First-principles data

- pristine tetragonal SrTiO₃(001) with TiO₂ termination, etch step SF4(g) → F (on 1 Ti) + SF3 (on 1 O and 1 Ti) (SF4 breaking its S-F bond), 1.21 nm² cell: r²SCAN+rVV10 ZPE correction to the reaction energy (separated reactants → product) 0.03 eV
- otherwise H-covered 2×1 Si(001) under an in-plane strain of +3.0%, reaction Cl* + H* → HCl(g) (recombinative desorption) at the two atoms of one dimer (Si-Cl and Si-H), 2.51 nm² cell: r²SCAN+rVV10 zero-point vibrational contribution to the energy of reaction to the separated products -0.07 eV
- H-terminated Si(110) except at the reaction site, reaction Ge2H5* → GeH* + GeH4(g) (elimination from an adsorbed fragment; the group's GeH3 leaves with one of its own H atoms) at two bonded surface atoms (Ge-Ge2H5 and Ge-H), 1.25 nm² cell: r²SCAN+rVV10 zero-point vibrational contribution to the energy of reaction to the separated products -0.07 eV
- W(110) with 3.5 I per nm² on its terrace, etch step *WI3 + *I → WI4(g) (the W is an adatom, and takes I from the terrace), 1.13 nm² cell: r²SCAN+rVV10 (remark: other bonds change too; the open-shell product is less sure) ΔZPE for the step to the separated products -0.02 eV
- bare AlN(10-10), etch step HBr(g) → Br (on 1 Al) + H (on 1 N) (HBr splitting its H-Br bond, starting over Al and N), 0.93 nm² cell: r²SCAN+rVV10 zero-point energy correction to the reaction energy relative to the separated reactants 0.17 eV
- clean α-Al₂O₃(0001) surface, etch step (*Cl)2(*O)3AlCl → the surface without it + AlCl3(g) (AlCl3 leaving; once the site has reacted with 3 HCl), 1.37 nm² cell: r²SCAN+rVV10 ΔZPE for the step to the separated products -0.04 eV
- otherwise H-covered 4H-SiC(0001), reaction GeH4(g) → GeH3* + H* (dissociative adsorption) at two neighbouring top atoms (bare Si and bare Si), 0.98 nm² cell: r²SCAN+rVV10 (remark: its electronic state is in doubt; other bonds change too) ZPE correction to the reaction energy, separated reactants → product 0.04 eV
- β-Si3N4(0001) with 6.0 NH2 and 6.0 NH per nm², etch step (*N)HfF3 + HF(g) → *NH + HfF4(g) (HF breaking the last Hf-N back bond; once the site has reacted with 2 HF; Hf in place of the reacting Si atom; the site also has a dative bond to *NH2), 1.50 nm² cell: r²SCAN+rVV10 ZPE correction to the reaction energy (separated reactants → separated products) 0.05 eV
- Al(111) with 3.6 H/nm² on the terrace, etch step *AlH + *H → AlH2(g) (the Al is an adatom, and takes H from the terrace), 1.10 nm² cell: r²SCAN+rVV10 (remark: the open-shell product is less sure) ΔZPE for the step to the separated products -0.09 eV
- NiAl(110) with 6.5 Cl per nm² on its terrace, etch step *AlCl2 + *Cl → AlCl3(g) (the Al is an adatom, and takes Cl from the terrace), 0.92 nm² cell: r²SCAN+rVV10 (remark: another form of the site takes a further ligand with no barrier) ΔZPE for the step to the separated products -0.01 eV
- amorphous HfO2, reaction Hf-O + HBr → Hf-Br + H-O of one molecule with one Hf-O bond, at one 2.17 Å bond picked for a low transition state, with the attacked Hf bonded to 7 O, and the leaving O to 4 Hf at angles of 101°, 106° and 130° to the bond: r²SCAN+rVV10 (remark: a learned potential made the glass; other bonds change too; the molecule splits at another bond first; the attacked bond doesn't fully break) ZPE correction to ΔE_rxn (relative to the separated gas molecule and glass) 0.17 eV
- Si₂N₂O with an amorphous structure, reaction Si-O + HBr → Si-Br + H-O of one molecule with one Si-O bond, at one 1.62 Å bond picked for a low transition state, with the attacked Si bonded to 2 O and 2 N, and the leaving O to 2 Si at an angle of 120° to the bond: r²SCAN+rVV10 (remark: a learned potential made the glass; the attacked bond doesn't fully break) ZPE correction to ΔE_rxn (relative to the separated gas molecule and glass) 0.13 eV
- 2×1-reconstructed clean Si(001), reaction BH3(g) → BH2* + H* (dissociative adsorption; BH2 goes to the As atom and H to the Si atom) at the two atoms of one dimer (bare Si and bare As), 2.36 nm² cell: r²SCAN+rVV10 (remark: other bonds change too) ZPE correction to the reaction energy, separated reactants → product 0.07 eV
- a-BN (sp²), reaction B-N + HF → B-F + H-N of one molecule with one B-N bond, at one 1.46 Å bond picked for a low transition state, with the attacked B bonded to 3 N, and the leaving N to 3 B at angles of 95° and 139° to the bond: r²SCAN+rVV10 (remark: the glass is a bond-switching model; other bonds change too) ZPE correction to ΔE_rxn (relative to the separated gas molecule and glass) 0.17 eV
- hydroxylated monoclinic-phase ZrO₂ (1̄11), bridging OH site density 4.5 per nm², reaction O-H* + O-Zr(NMe2)3* → (O)2Zr(NMe2)2* + HNMe2 (later ligand exchange; following O-H* + Zr(NMe2)4 → O-Zr(NMe2)3* + HNMe2; the grafted Zr is bonded to two O of the surface), 1.33 nm² cell: r²SCAN+rVV10 (remark: other bonds change too) zero-point vibrational contribution to the energy of reaction to the separated products -0.03 eV
- a-SiCN:H (21 at.% H, Si₄₆N₃₂C₂₆H₂₈), reaction Si-C + NH3 → Si-NH2 + H-C of one molecule with one Si-C bond, at one 1.9 Å bond picked as typical, with the attacked Si bonded to 2 N and 2 C, and the leaving C to 2 H and 2 Si at angles of 107°, 110° and 112° to the bond: r²SCAN+rVV10 (remark: the glass is a bond-switching model; this glass's gap and easiest reactions may be those of defects) ZPE correction to ΔE_rxn (relative to the separated gas molecule and glass) 0.16 eV
- H-covered Ge(110), reaction SiH3(g) + H* → SiH4(g) (abstraction by a radical) at a surface Ge atom, 1.36 nm² cell: r²SCAN+rVV10 ZPE correction to the reaction energy, separated reactants → separated products 0.07 eV
- amorphous InGaZnO4 with 6.9 OH per nm², reaction O-H* + BCl3 → O-BCl2* + HCl (first ligand exchange), 1.16 nm² cell: r²SCAN+rVV10 (remark: one patch of a glass that a learned potential made; other bonds change too) ZPE correction to the reaction energy from separated reactants to separated products -0.09 eV
- OH-terminated α-cristobalite SiO₂(101), 4.9 single SiOH/nm², reaction O-Hf(C5H5)(NMe2)2* + OH → O-Hf(C5H5)(NMe2)(OH)* + NMe2 (ligand's substitution by a radical; following O-H* + HfCp(NMe2)3 → O-Hf(C5H5)(NMe2)2* + HNMe2; the grafted Hf is bonded to one O of the surface), 1.63 nm² cell: r²SCAN+rVV10 ZPE correction to the reaction energy, separated reactants → separated products 0.00 eV
- In₂O₃ with an amorphous structure, reaction In-O + H2O → In-OH + H-O of one molecule with one In-O bond, at one 2.19 Å bond picked as typical, with the attacked In bonded to 6 O, and the leaving O to 4 In at angles of 98°, 106° and 108° to the bond: r²SCAN+rVV10 (remark: a learned potential made the glass; other bonds change too; the molecule falls apart with no barrier; the attacked bond doesn't fully break; counted from a lower form of the glass) ZPE correction to ΔE_rxn (relative to the separated gas molecule and glass) 0.11 eV
- clean Ir(111), reaction MoOCl4 → MoOCl3* + Cl* (dissociative adsorption), 1.02 nm² cell: r²SCAN+rVV10 ZPE correction to the reaction energy, separated reactants → product 0.01 eV
- clean GaAs(111)A-2×2, reaction CBr4(g) → CBr3* + Br* (dissociative adsorption; CBr3 goes to the As atom and Br to the Ga atom) at two bonded surface atoms (bare Ga and bare As), 1.66 nm² cell: r²SCAN+rVV10 (remark: other bonds change too) ZPE correction to the reaction energy, separated reactants → product -0.01 eV
- fluorinated β-Ga₂O₃ (010) surface with an F coverage of 11.6 nm⁻², ligand transfer F* + TiCl4 → Cl* + TiFCl3, which hands Cl to a top Ga atom (originally bonded to 3 F and 2 O; already with 1 Cl in place of as many F), 1.37 nm² cell: r²SCAN+rVV10 (remark: the ligand ends on another atom; the surface is metastable, as it has a lower form) ZPE correction to the reaction energy (separated reactants → separated products) 0.00 eV
- MgSiO₃ with an amorphous structure, reaction Mg-O + HF → Mg-F + H-O of one molecule with one Mg-O bond, at one 2.03 Å bond picked for a low transition state, with the attacked Mg bonded to 5 O, and the leaving O to 1 Si and 2 Mg at angles of 132° and 134° to the bond: r²SCAN+rVV10 (remark: a learned potential made the glass; other bonds change too; the molecule falls apart with no barrier; the attacked bond doesn't fully break) ZPE correction to ΔE_rxn (relative to the separated gas molecule and glass) 0.12 eV